Calculated properties

We ran r²SCAN+rVV10 on a single Ta adatom at a close-packed step of Pt(100) (remark: the adatom is metastable, as it's lower once it enters or rearranges the surface) and found that its minimum Pt distance at the step's foot is 2.48 Å, its Bader charge at the step's foot is 1.66 e and its magnitude of the Hirshfeld spin moment at the step's foot is 0.00 μB.